bayerite (aluminium hydroxide) by r2SCAN+rVV10 => energy above the convex hull 15 meV/atom, atomization energy per atom 4.67 eV per atom, density 2.59 g/cm^3; vs observed: Al(OH)3 (bayerite, P21/c): density = 2.53 g/cm³ (298 K)